Simulation summary

1. non-crystalline TiO2, one N2 molecule: PBE0-D3(BJ) on r2SCAN+rVV10 geometries (remark: not checked against measurements; a learned potential made the glass; in some cells the gas only turns or shifts at the saddle, or the barrier is only a lower bound for its path, or a lower path may be missing, or one of the path's saddles is unconfirmed, so the barrier may be too low) median permeation barrier over 5 cells (highest point on the lowest-barrier path through the glass, relative to the free gas) 4.01 eV, activation energy for diffusion, from the most stable site to the top of the easiest path through the glass (median of 5 cells) 2.83 eV
2. ZnTe (zinc telluride) (F-43m), complex of Te-site Cl and Te-site P, charge 0, Cs symmetry, local vibrational mode: the 7th highest of 9, mostly of atoms other than the defect's P and Cl, in a phonon gap: r2SCAN (remark: its lab check passed, but had no case like this) mode frequency (harmonic) 148 cm^-1
3. monoclinic hafnium oxide (P21/c), complex of Hf-site Mg and O-site N, charge 0, spin 1/2, on the O site with 3 Hf at a mean 2.08 Å, about C1 symmetry, nucleus: Hf with 6 O at 2.04 to 2.27 Å and 1 N at 2.24 Å, 2.24 Å from the atom with the most spin: HSE06 (remark: the isotropic part lacks core polarization) hafnium-177 hyperfine interaction tensor eigenvalue closest to zero -21.8 MHz, principal component of A(¹⁷⁷Hf) with the second-largest magnitude -22.3 MHz, largest-magnitude principal value of the ¹⁷⁷Hf hyperfine tensor -24.6 MHz
4. gaseous Mg(NMe2)2, name: bis(dimethylamido)magnesium: binary-encounter-Bethe (BEB) theory on Hartree-Fock orbitals with an ωB97M-V threshold (remark: this method missed its lab check) maximum total electron-impact ionization cross section 19.4 Å²
5. an O vacancy near the interface of SiO2 on Si0.75Ge0.25(110) strained to Si, 2.4 Å into the amorphous SiO2 from interface 1, at a site bonded to 2 Si, Fermi level at the VBM of Si0.75Ge0.25, against O2 molecules: HISS (remark: one site in one model; not converged with the cell's size; not checked against measurements) formation energy, charge state +2 8.06 eV
6. HCOOH on Cl/Rh(211) at an Cl precoverage of 5.6 atoms/nm², supercell area of 1.07 nm²: r2SCAN+rVV10//rev-vdW-DF2 (remark: the same calculation in rev-vdW-DF2 missed its lab check on clean surfaces; the slab's lower magnetic state isn't used) E_ad (negative = bound) -0.75 eV, adsorption energy penalty vs. the clean surface (positive = weaker binding) 0.44 eV
7. amorphous indium gallium zinc oxide with an atomic ratio of In:Ga:Zn = 2:1:2, O atom (neighbours Ga at 1.84 Å (which has 4 O), Zn at 1.87 Å (3 O), Zn at 1.91 Å (4 O); 3.33 Å from the defect) at an O vacancy (charge 0; the missing O was bonded to 2 In and 1 Zn; nearest metals In at 1.9 Å, Zn at 2.3 Å, Zn at 2.6 Å, In at 2.7 Å and Zn at 3.2 Å): HSE06 on r2SCAN geometries (remark: such values missed their lab check; a learned potential made the glass; it may ionize in a larger cell) ¹⁷O C_Q 4.82 MHz, EFG asymmetry parameter η 0.47
8. amorphous gallium zinc oxide with an atomic Ga:Zn ratio of 5:1, Ga atom (bonded to 4 O; 3.57 Å from the defect) at an O vacancy (charge 0; the missing O was bonded to 3 Ga; nearest metals Ga at 1.5 Å, Ga at 1.6 Å, Ga at 2.2 Å, Ga at 3.1 Å and Zn at 3.5 Å): HSE06 on r2SCAN geometries (remark: such values missed their lab check; a learned potential made the glass) ⁷¹Ga quadrupolar coupling constant C_Q -17.0 MHz
9. ZB gallium arsenide, Ga-site Ir, total spin moment of 1 μB in the +1 charge state and 2 μB in the 0 charge state: DD-r2SCAN (remark: the spin is unsure; such barriers missed their lab check, and real ones can be far lower) Marcus-theory energy barrier to electron capture, initial charge +1 0.85 eV, non-radiative hole-capture barrier by Marcus theory, starting from charge state 0 0.32 eV
10. product complex for the gas-phase protonolysis reaction Nb(CH3O)5 + HCl → Nb(CH3O)4Cl + CH3OH, multiplicity: singlet: ωB97M-V//ωB97X-D3(BJ) (remark: not checked against measurements) H(298 K) − ΣH(free reactants, 298 K) -98.9 kJ/mol
11. reaction NbCp2* → Nb(cyclo[CCHCHCHCH])(Cp)* + H* on Si-terminated NbSi2(10-12): harmonic transition-state theory on RPBE//rev-vdW-DF2 (remark: an adsorbate's ring lies on the surface, and has nearly left its metal) log10 of the forward rate constant in s⁻¹ at 200 °C 12.9, log10 of the forward rate constant in s⁻¹ at 300 °C 13.0, log10 of the forward rate constant in s⁻¹ at 400 °C 13.1
12. Ge(110) bearing one H per top Ge atom, following adsorption of 4.4 HCl per nm², removal of one surface atom as GeCl4(g), 1.36 nm² supercell: r2SCAN+rVV10 (remark: not checked against measurements; a rebuilt layer, which a real surface needn't reach; an upper bound) removal energy of the most easily removed site found, with surface species providing any ligands 2.13 eV
13. amorphous In-Ga-Zn oxide (In:Ga:Zn = 2:1:3), O atom (bonded to 2 In and 2 Zn; 2.96 Å from the defect) at an O vacancy holding one H (charge -1; as H on metal; the missing O was bonded to 1 In, 1 Ga and 1 Zn; nearest metals Zn at 1.7 Å, Ga at 1.7 Å, In at 2.3 Å, In at 2.8 Å and Zn at 3.2 Å): r2SCAN (remark: such values missed their lab check; a learned potential made the glass; it may ionize in a larger cell; metals trap two of the electrons, and in HSE06 such forms are almost never as stable as charge +1) ¹⁷O C_Q -3.30 MHz, EFG asymmetry parameter η 0.71
14. amorphous gallium zinc oxide with an atomic Ga:Zn ratio of 1:2, Zn atom (with a share of the trapped electrons; neighbours O at 1.96, 2.03 and 2.06 Å; nearest metal Zn at 2.40 Å; 1.92 Å from the defect) at an O vacancy holding one H (charge -1; as H on metal; the missing O was bonded to 1 Ga and 3 Zn; nearest metals Zn at 1.8 Å, Zn at 1.9 Å, Zn at 1.9 Å, Ga at 2.3 Å and Zn at 3.2 Å): LAK ΔSCF on r2SCAN geometries (remark: not checked against measurements; a learned potential made the glass; metals trap two of the electrons, and in HSE06 such forms are almost never as stable as charge +1; without the cell's charged background, about 0.2 eV higher per unit of positive charge) Zn 2p core-level shift (CLS) from the mean Zn binding energy in the pristine film -0.25 eV
15. wurtzite aluminum nitride, complex of Al-site Ca and a N vacancy, total spin moment of 1 μB in the +1 charge state and 0 μB in the 0 charge state: DD-r2SCAN (remark: such values missed their lab check) lattice relaxation energy in charge state +1, starting from the relaxed structure of charge state 0 1.23 eV, Huang–Rhys S of the final charge state +1 after a vertical transition at the geometry of charge state 0 39, energy of the effective phonon mode at charge +1, 1D configuration coordinate for the +1/0 transition 27 meV, lattice relaxation energy in charge state 0, starting from the relaxed structure of charge state +1 1.36 eV, Huang–Rhys S of the final charge state 0 after a vertical transition at the geometry of charge state +1 35, energy of the effective phonon mode at charge 0, 1D configuration coordinate for the +1/0 transition 35 meV
16. monoclinic zirconia (P21/c), complex of Zr-site Nb and an O interstitial, charge 0, spin 1/2, about C1 symmetry, nucleus: Zr with 7 O at 2.06 to 2.30 Å, 3.13 Å from the atom with the most spin: DD-PBE0 on HSE06 geometries (remark: this charge is never the stable one; the isotropic part is numerically unsure by about 3 MHz; the isotropic part lacks core polarization) ⁹¹Zr isotropic hyperfine coupling constant 5.98 MHz